Task: estimate the r2SCAN result for Y6InGa2P3 (C2/m).
Answer: volume 25.0 Å³/atom

Q: What does r2SCAN0 give for MgPbS2 (P6_3mc)?
A: The calculated smallest direct gap is 3.914 eV.

Task: estimate the PBEsol result for LaLuNb2O8 (Cm) (+1% biaxial strain in the (001) plane).
Answer: volume 13.3 Å³/atom

Q: What does DD-PBE0 give for Zr2Pt2GaSb (I-42d) (+1.6% uniaxial strain along [110])?
A: The calculated band gap is 1.23 eV.

Task: estimate the PBEsol+DMFT result for MgHfNiZn (F-43m) (on the lattice of MgHfPtZn).
Answer: calculated band gap 0.00 eV

Q: What does HSE06 give for Nb2PtCu (I4/mmm)?
A: The calculated band gap is 0.00 eV.

Q: What does EAM (force field) give for PtAuAg2 (P4mm)?
A: The lowest optical phonon at the zone centre (negative if imaginary) is 66.93 cm⁻¹.

Task: estimate the PBEsol result for Ru5PdSi4 (P4/mmm).
Answer: formation energy -0.53 eV/atom

Task: estimate the BLYP result for Mg6AuAg (I4/mmm).
Answer: formation energy -0.26 eV/atom

Q: What does PET-OMat-S (machine-learned potential) give for InAlO3 (R-3) (remark: without LO-TO splitting)?
A: The highest zone-center phonon is 650 cm-1.

Q: What does MACE-MPA-0 (machine-learned potential) give for LaZnSi (I-4m2)?
A: The formation energy is -0.64 eV/atom.

Q: What does AM05 give for LaY2NC2 (P-3m1) (-1% biaxial strain in the (0001) plane)?
A: The density of states within about 0.2 eV of the Fermi level is 1.074 states/eV per atom, the energy relative to the unstrained cell is 2.362 meV/atom and the mean in-plane stress, positive in tension is -2.431 GPa.

Q: What does r2SCAN give for Lu2GaTe (R-3m)?
A: The volume is 25.7 Å³/atom.

Q: What does r2SCAN give for Cs3BS3 (P6_3/m)?
A: The electron effective mass is 0.68 m_e.

Task: estimate the r2SCAN result for YZnCuSi2 (I-4m2).
Answer: density 5.593 g/cm³, mean distance to the nearest neighbour 2.513 Å, lattice constant a 4.013 Å, lattice constant c 10.10 Å and mean distance from the Zn site to its 4 nearest neighbours 2.427 Å

Task: estimate the HSE06 result for RuCoGa2 (C2/m).
Answer: density of states within about 0.4 eV of the Fermi level 0.263 states/eV per atom

Task: estimate the PBEsol result for SrS3 (P-42_1m).
Answer: hole mass (harmonic mean over directions) 1.059 m_e, shear modulus (Hill average) 29.62 GPa, Young's modulus (Hill average) 73.08 GPa, elastic constant C11 79.24 GPa, elastic constant C12 44.53 GPa and elastic constant C13 21.47 GPa

Task: estimate the PET-OMAD-S (machine-learned potential) result for BaPtIrGe2 (I-4m2).
Answer: formation energy -0.66 eV/atom

Task: estimate the r2SCAN result for K4AuI2Cl (P2/m).
Answer: lowest optical phonon at the zone centre (negative if imaginary) 29.94 cm⁻¹, mean electronic relative permittivity 2.880 and long-wavelength refractive index (mean over directions) 1.697

Q: What does MACE-MPA-0 (machine-learned potential) give for SrHgC2O6 (R-3)?
A: The elastic constant C44 is 12.86 GPa, the Poisson's ratio (Hill average) is 0.426, the longitudinal speed of sound in a polycrystal is 4.182 km/s, the transverse speed of sound in a polycrystal is 1.499 km/s and the elastic Debye temperature is 211.1 K.

Task: estimate the optB86b-vdW result for SrMg2H6 (P4/mmm).
Answer: hole mass (harmonic mean over directions) 0.617 m_e, shear modulus (Hill average) 24.37 GPa, Young's modulus (Hill average) 61.61 GPa, elastic constant C11 84.16 GPa and elastic constant C12 9.76 GPa

Task: estimate the PBEsol result for BeCdSe2 (P-4m2).
Answer: calculated band gap 1.45 eV

Q: What does LDA give for BaSrPtGa (R3m) (at 2 GPa)?
A: The volume is 30.3 Å³/atom.

Q: What does LDA give for RhCu2Al4 (Cmmm)?
A: The density of states within about 0.2 eV of the Fermi level is 0.238 states/eV per atom.

Q: What does rMS-RPBEl give for BaSr2CaTe4 (P2/m)?
A: The volume is 39.5 Å³/atom.

Task: estimate the PBEsol result for MnFeZn4 (P4/mmm) (+1.6% uniaxial strain along [100]).
Answer: density of states within about 0.2 eV of the Fermi level 0.492 states/eV per atom, spin polarisation near the Fermi level -23.47 %, largest spin moment on one atom 2.629 μB, energy relative to the unstrained cell 1.302 meV/atom and uniaxial stress, positive in tension 1.608 GPa

Q: What does r2SCAN give for K3Nb2BiO9 (P-3m1) (remark: doubtful)?
A: The hole mass (harmonic mean over directions) is 1.428 m_e.

Task: estimate the GAM result for ordered In0.5Al0.5 (Cmcm).
Answer: mean Fermi velocity 11.80 10⁵ m/s

Q: What does SCAN+rVV10 give for MgCdCu (P4/nmm)?
A: The density of states within about 0.2 eV of the Fermi level is 0.239 states/eV per atom.

Task: estimate the LDA result for ordered In0.5Ga0.5P (P3m1) (-0.75% uniaxial strain along [1-100]).
Answer: energy relative to the unstrained cell 0.434 meV/atom and uniaxial stress, positive in tension -0.833 GPa

Q: What does r2SCAN give for InAlPAs (R3m)?
A: The shear modulus (Hill average) is 38.96 GPa, the Young's modulus (Hill average) is 99.05 GPa, the elastic constant C11 is 132.0 GPa, the elastic constant C12 is 46.52 GPa and the elastic constant C13 is 37.70 GPa.

Task: estimate the PBEsol result for Cr2IrAu5 (I4/mmm) (remark: without LO-TO splitting).
Answer: highest zone-center phonon 209 cm-1